DFT results

r2SCAN+rVV10 run on Si(100)(2×1)-H (one H atop each dimer atom) with 5.1 Br per nm² substituted for H, removal of one surface atom as SiBr(g), 1.18 nm² supercell (remark: not checked against measurements; an upper bound) finished: removal energy at the easiest site found, with any ligands taken from the surface = 6.19 eV